Compound; Space group; System; Method; Remark; Result
adlayer of cymene on Ru(10-11); -; 1.59 nm² cell, cymene: p-cymene; rev-vdW-DF2; a forced packing, past saturation; "work function at a coverage of 2.5 per nm² 3.33 eV; mean Bader charge per adsorbate at 2.5 per nm² -0.74 e"
layer of surface-bound CHC on (010)-oriented NiSi with nickel–silicon termination (unit cell with b < a < c); -; 1.16 nm² of surface per periodic cell; rev-vdW-DF2; -; "work function at a coverage of 0.9 per nm² 4.82 eV; mean Bader charge per adsorbate at 0.9 per nm² -2.01 e"
adlayer of Cp on Si-terminated C49-TiSi2(021) (axes a < c < b); -; 1.9 nm² of surface per periodic cell; rev-vdW-DF2; -; "work function at a coverage of 3.7 per nm² 4.33 eV; mean Bader charge per adsorbate at 3.7 per nm² -0.61 e; work function at a coverage of 4.2 per nm² 4.18 eV; mean Bader charge per adsorbate at 4.2 per nm² -0.62 e; work function at a coverage of 4.7 per nm² 4.26 eV; mean Bader charge per adsorbate at 4.7 per nm² -0.79 e"
molybdenum disilicide; I4/mmm; freestanding 0.39 nm thick membrane with (001) surface orientation, made, atomic layers: 3, termination: Si on Mo (both surfaces), as-cut outer layer spacing: 1.29 Å; RPBE on rescaled r2SCAN geometries; "this method missed its lab check on elements' work functions; the relaxation wasn't fully converged"; Φ 4.38 eV
CH3 adsorbed on Cu(111); -; 0.9 nm² of surface per periodic cell; rev-vdW-DF2; -; "work function at a coverage of 8.9 per nm² 4.43 eV; mean Bader charge per adsorbate at 8.9 per nm² -0.29 e; work function at a coverage of 10.0 per nm² 4.45 eV; mean Bader charge per adsorbate at 10.0 per nm² -0.28 e"
rhodium silicide; P2_13; freestanding 0.59-nm-diameter nanowire oriented along the [100] direction, 10 atoms/cell, cell formula Rh5Si5; RPBE on rescaled r2SCAN geometries; "this method missed its lab check on elements' work functions; partly reconstructed from the ideal cut"; Φ 4.59 eV
SiF adsorbed on Ir(111); -; 1.03 nm² of surface per periodic cell; rev-vdW-DF2; "the surface itself rearranges; at best metastable in rev-vdW-DF2; a forced packing, past saturation"; "work function at a coverage of 15.5 per nm² 6.45 eV; mean Bader charge per adsorbate at 15.5 per nm² 0.81 e"
atomic platinum on the Si-terminated (011) face of PtSi (axes b < a < c); -; 1.58 nm² of surface per periodic cell; rev-vdW-DF2; "the surface itself rearranges; lies above a mixture of thinner and denser layers in rev-vdW-DF2; may be far too high, as forms that rebuild the surface were set aside"; "work function at a coverage of 7.6 per nm² 5.38 eV; mean Bader charge per adsorbate at 7.6 per nm² -0.57 e; work function at a coverage of 10.1 per nm² 5.36 eV; mean Bader charge per adsorbate at 10.1 per nm² -0.64 e"
adlayer of iPr-dad on Si-terminated CoSi2(111); -; 1.49 nm² cell, iPr-dad: 1,4-diisopropyl-1,4-diazabutadiene; rev-vdW-DF2; a forced packing, past saturation; "work function at a coverage of 2.7 per nm² 3.47 eV; mean Bader charge per adsorbate at 2.7 per nm² -1.33 e; work function at a coverage of 3.4 per nm² 3.04 eV; mean Bader charge per adsorbate at 3.4 per nm² -1.37 e"
epitaxial Pd strained to the in-plane lattice of Pt(100); -; 2 ML film; r2SCAN+rVV10; -; "electron work function 5.13 eV; shortest adlayer–Pt(substrate) interatomic distance, first adlayer 2.75 Å; net atomic charge from Bader analysis, per first-layer atom 0.10 e; surface-layer spin moment per atom, magnitude, from Hirshfeld analysis 0.22 μB; E_d − E_F of the surface layer -1.74 eV"
pseudomorphic zirconium on a single layer of MoS2; -; 2 ML film; r2SCAN+rVV10; -; "electron work function 4.12 eV; shortest adlayer–S(substrate) interatomic distance, first adlayer 2.59 Å; surface-layer spin moment per atom, magnitude, from Hirshfeld analysis 1.06 μB; E_d − E_F of the surface layer 1.48 eV"
N(CH3)2 adsorbed on Mo(111); -; 1.2 nm² of surface per periodic cell; rev-vdW-DF2; -; "work function at a coverage of 0.8 per nm² 3.86 eV; mean Bader charge per adsorbate at 0.8 per nm² -0.59 e; work function at a coverage of 1.7 per nm² 3.54 eV; mean Bader charge per adsorbate at 1.7 per nm² -0.60 e; work function at a coverage of 2.5 per nm² 3.26 eV; mean Bader charge per adsorbate at 2.5 per nm² -0.61 e"
pristine Co(0001); -; inhibitor layer of butylphosphonic acid (bound by BuPO3H2 → PC4H10O3* + ½ H2), surface cell area 1.47 nm², 0.7 molecules nm⁻²; r2SCAN+rVV10; -; workfunction 4.26 eV
Ni2Si; Pnma; free-standing 0.18 nm thick (010) film, 1 atomic layer; RPBE on rescaled r2SCAN geometries; this method missed its lab check on elements' work functions; Φ 4.97 eV
CH3C adsorbed on Rh(111); -; 1.01 nm² of surface per periodic cell; rev-vdW-DF2; a forced packing, past saturation; "work function at a coverage of 10.9 per nm² 3.01 eV; mean Bader charge per adsorbate at 10.9 per nm² -0.24 e; work function at a coverage of 11.9 per nm² 2.92 eV; mean Bader charge per adsorbate at 11.9 per nm² -0.25 e"
NiAl(110) slab with Al/Ni termination and a CH3 adsorbate layer; -; 0.94 nm² of surface per periodic cell; rev-vdW-DF2; a forced packing, past saturation; "work function at a coverage of 11.7 per nm² 4.25 eV; mean Bader charge per adsorbate at 11.7 per nm² -0.60 e"
scandium trialuminide; Pm-3m; freestanding 1.18 nm thick membrane with (111) surface orientation, made, 5 atomic planes, ordered array of 3.5 F adatoms per nm² on the upper surface; PBEsol on rescaled r2SCAN geometries; this method missed its lab check on elements' work functions; (Φ_top + Φ_bottom)/2 4.32 eV
titanium monosilicide; Pnma; freestanding 0.65 nm thick membrane with (100) surface orientation, made, atomic layers: 8, termination: Ti on Si (both surfaces), as-cut outer layer spacing: 0.86 Å; PBEsol on rescaled r2SCAN geometries; this method missed its lab check on elements' work functions; Φ 3.06 eV
epitaxial Cu strained to the in-plane lattice of Ag(110); -; 3 ML film; r2SCAN+rVV10; two layers have merged into one denser, buckled layer; "electron work function 4.67 eV; shortest adlayer–Ag(substrate) interatomic distance, first adlayer 2.58 Å; net atomic charge from Bader analysis, per first-layer atom 0.05 e; surface-layer spin moment per atom, magnitude, from Hirshfeld analysis 0.00 μB; E_d − E_F of the surface layer -2.31 eV"
TiN(100) slab with N/Ti termination and an OH adsorbate layer; -; 1.07 nm² of surface per periodic cell; rev-vdW-DF2; -; "work function at a coverage of 12.1 per nm² 5.12 eV; mean Bader charge per adsorbate at 12.1 per nm² -0.50 e"
pseudomorphic lead on a single layer of WS2; -; 3 ML film; r2SCAN+rVV10; -; "electron work function 4.05 eV; shortest adlayer–S(substrate) interatomic distance, first adlayer 3.70 Å; net atomic charge from Bader analysis, per first-layer atom 0.06 e; surface-layer spin moment per atom, magnitude, from Hirshfeld analysis 0.00 μB"
an adlayer of SiH3 on Ni(111); -; 0.85 nm² cell; rev-vdW-DF2; -; "work function at a coverage of 1.2 per nm² 4.95 eV; mean Bader charge per adsorbate at 1.2 per nm² 0.24 e; work function at a coverage of 2.4 per nm² 4.66 eV; mean Bader charge per adsorbate at 2.4 per nm² 0.23 e; work function at a coverage of 3.5 per nm² 4.42 eV; mean Bader charge per adsorbate at 3.5 per nm² 0.23 e"
atomic I adsorbed on Al-terminated γ-TiAl(110); -; 1.37 nm² of surface per periodic cell; rev-vdW-DF2; the surface itself rearranges; "work function at a coverage of 7.3 per nm² 5.17 eV; mean Bader charge per adsorbate at 7.3 per nm² -0.66 e"
epitaxial Nb strained to the in-plane lattice of W(100); -; 2 ML film; r2SCAN+rVV10; the slab's magnetism may be an artefact; "electron work function 4.01 eV; shortest adlayer–W(substrate) interatomic distance, first adlayer 2.76 Å; net atomic charge from Bader analysis, per first-layer atom 0.41 e; surface-layer spin moment per atom, magnitude, from Hirshfeld analysis 0.14 μB; E_d − E_F of the surface layer 0.56 eV"
pseudomorphic Os on Hf(0001); -; 3 monolayers; r2SCAN+rVV10; the slab's magnetism may be an artefact; "electron work function 4.76 eV; shortest adlayer–Hf(substrate) interatomic distance, first adlayer 2.75 Å; surface-layer spin moment per atom, magnitude, from Hirshfeld analysis 0.00 μB; E_d − E_F of the surface layer -1.51 eV"
IrAl(110) slab with Al/Ir termination and an OH adsorbate layer; -; 1.02 nm² of surface per periodic cell; rev-vdW-DF2; lies above a mixture of thinner and denser layers in rev-vdW-DF2; "work function at a coverage of 5.9 per nm² 4.37 eV; mean Bader charge per adsorbate at 5.9 per nm² -0.72 e; work function at a coverage of 7.8 per nm² 4.30 eV; mean Bader charge per adsorbate at 7.8 per nm² -0.72 e"
initially bare cubic TaN(100), after replacing 7.8 N per nm² by O; -; 0.77 nm² cell; rev-vdW-DF2//r2SCAN+rVV10; "a rebuilt layer, which a real surface needn't reach; the starting surface has a lower form"; "electron work function 5.46 eV; change in work function from the unmodified surface 1.95 eV"
RuSi; Pm-3m; free-standing 0.93 nm diameter [100] nanowire, 16 atoms per repeat, as Ru8Si8; PBEsol on rescaled r2SCAN geometries; this method missed its lab check on elements' work functions; Φ 4.57 eV
tungsten; Im-3m; freestanding 0.73 nm thick membrane with (111) surface orientation, made, 8 monolayers; DFT (r2SCAN); "this method missed its lab check on elements' work functions; magnetic here, unlike the bulk, perhaps spuriously"; Φ 4.32 eV
epitaxial Pt strained to the in-plane lattice of Au(111); -; 3 ML film; r2SCAN+rVV10; -; "electron work function 5.67 eV; shortest adlayer–Au(substrate) interatomic distance, first adlayer 2.82 Å; net atomic charge from Bader analysis, per first-layer atom -0.02 e; surface-layer spin moment per atom, magnitude, from Hirshfeld analysis 0.39 μB; E_d − E_F of the surface layer -2.15 eV"
epitaxial Zn strained to the in-plane lattice of Ta(110); -; 2 ML film; r2SCAN+rVV10; -; "electron work function 4.67 eV; shortest adlayer–Ta(substrate) interatomic distance, first adlayer 2.73 Å; net atomic charge from Bader analysis, per first-layer atom -0.23 e; surface-layer spin moment per atom, magnitude, from Hirshfeld analysis 0.00 μB"
epitaxial Co strained to the in-plane lattice of Ag(100); -; 2 ML film; r2SCAN+rVV10; -; "electron work function 4.02 eV; shortest adlayer–Ag(substrate) interatomic distance, first adlayer 2.75 Å; net atomic charge from Bader analysis, per first-layer atom 0.04 e; surface-layer spin moment per atom, magnitude, from Hirshfeld analysis 2.10 μB; E_d − E_F of the surface layer -1.94 eV"